Calculated properties

crystal, theory, remark, result
Pt(001) on SrHfO3(001) (orthorhombic perovskite structure), r2SCAN+rVV10, this method failed a lab check: a work of adhesion's change between two substrates, "ideal work of separation 1.68 J/m^2; min(W_sep, 2γ_metal) 1.68 J/m^2; Young–Dupré contact angle 109 degrees"
"tetragonal CrO2(110)/cubic Sc3InN(110) interface, lattice match 2", r2SCAN+rVV10, -, ideal work of separation 5.05 J/m^2; closest atomic contact across the interface 1.99 Å; work function of CrO2 minus that of Sc3InN 3.25 eV
orthorhombic CrB(111)/orthorhombic VB(111) interface, r2SCAN+rVV10, -, ideal work of separation 7.12 J/m^2; closest atomic contact across the interface 1.78 Å; work function of CrB minus that of VB 0.395 eV
Pm-3m SrTiO3(100) on Fm-3m LiF(100), r2SCAN+rVV10, -, ideal work of separation 1.34 J/m^2; closest atomic contact across the interface 2.10 Å; dipole potential step across the interface 0.541 eV
tetragonal ZnGa2Se4(100)/cubic SrTiO3(100) interface, r2SCAN+rVV10, -, ideal work of separation 0.319 J/m^2; closest atomic contact across the interface 3.01 Å; dipole potential step across the interface 0.685 eV
P63/mmc BN(0001) on P63/mmc WSe2(0001), r2SCAN+rVV10, -, ideal work of separation 0.354 J/m^2; closest atomic contact across the interface 3.47 Å; dipole potential step across the interface -0.211 eV
cubic LiCl(100)/orthorhombic SrSnO3(010) interface, r2SCAN+rVV10, -, ideal work of separation 0.750 J/m^2; closest atomic contact across the interface 1.83 Å; dipole potential step across the interface 2.09 eV
cubic NaF(100)/tetragonal ScVO4(110) interface, r2SCAN+rVV10, -, ideal work of separation 0.462 J/m^2; closest atomic contact across the interface 2.14 Å; dipole potential step across the interface -2.61 eV
413 MAX phase AlTi4N3(0001)/hexagonal PdTe(10-10) interface, r2SCAN+rVV10, -, ideal work of separation 3.43 J/m^2; closest atomic contact across the interface 2.64 Å; work function of AlTi4N3 minus that of PdTe -0.0556 eV
fcc Pt(100)/tetragonal Ba2SnO4(001) interface, r2SCAN+rVV10, this method failed a lab check: work of separation, ideal work of separation 1.22 J/m^2
"cubic NaF(100)/hexagonal CdSe(10-10) interface, lattice match 2", r2SCAN+rVV10, -, ideal work of separation 0.269 J/m^2; closest atomic contact across the interface 2.41 Å; dipole potential step across the interface -1.67 eV
rock-salt NaI(110)/monoclinic Y2SiO5(10-1) interface, r2SCAN+rVV10, -, ideal work of separation 0.574 J/m^2; closest atomic contact across the interface 2.27 Å; dipole potential step across the interface -0.214 eV
fcc Au(100)/cubic RbF(100) interface, r2SCAN+rVV10, this method failed a lab check: work of separation, ideal work of separation 0.355 J/m^2
c-BN(110)/cubic SrN2O6(110) interface, r2SCAN+rVV10, -, ideal work of separation 0.675 J/m^2; closest atomic contact across the interface 1.50 Å; dipole potential step across the interface 1.51 eV
SiO2(110) (I-42d)/monoclinic HfZrO4(001) [ferroelectric hafnia (100)] interface, r2SCAN+rVV10, -, ideal work of separation 3.20 J/m^2; closest atomic contact across the interface 1.64 Å; dipole potential step across the interface 1.35 eV
two-layer ThS3 slab, r2SCAN+rVV10, this method failed a lab check: work of separation, W_sep 0.279 J/m^2